r2SCAN ΔSCF on r2SCAN+rVV10 geometries gives a Cl atom (bonded to 2 Zn of the surface) of reacted TaCl5 (split into Cl4Ta (on F, O and Zn) and Cl (on Zn)) on fluorinated wurtzite ZnO(10-10) with 11.9 F per nm² (adsorbed at an areal density of 0.75/nm²) (remark: not checked against measurements; the surface is metastable, as it has a lower form; other products may be lower) a core-level Cl 2p3/2 binding-energy shift relative to Cl bonded to Ta in gaseous TaCl5, a mean over 5 such atoms of -0.49 eV, an initial-state contribution to the Cl 2p3/2 core-level shift relative to Cl bonded to Ta in gaseous TaCl5, a mean over 5 such atoms of 0.37 eV and a ΔEFS(Cl 2p3/2) relative to the mean over 5 Cl atoms bonded to Ta in gaseous TaCl5 of -0.86 eV. PBEsol ΔSCF on r2SCAN+rVV10 geometries gives a Cl atom (in Cl3Ti; bonded to Ti, and to Ge of the surface) of the adsorbed product of the step TiCl4 → TiCl3* + Cl* on bare Ge(100), with buckled dimers (p(2×2)) (coverage 0.78 per nm²) (remark: not checked against measurements; the product may have lower forms) a ΔBE(Cl 2p3/2) vs. Cl bonded to Ti in TiCl4(g) of -2.05 eV.